Computed values

We ran r2SCAN+rVV10 on HNMe2 adsorbed on amorphous HfO2 with 6.7 F per nm² (coverage 0.84 per nm², intact) (remark: one small patch, and a learned potential made the glass; the surface is metastable, as it has a lower form; a bond of the surface opens) and found that its shortest interfacial N-Hf bond, adsorbate N to substrate Hf is 2.36 Å, its length of the shortest N-H···F H-bond, measured from the adsorbate H atom to the acceptor is 2.08 Å, its largest change in C-N bond length on adsorption is 0.028 Å and its largest change in C-H bond length on adsorption is -0.010 Å.